{"formula": "LaRhSn2", "sg": "Cmcm", "case": "(100) surface, 6.8 Å film", "xc": "HSE", "N(E) within ~0.2 eV of E_F [states/eV per atom]": 0.702}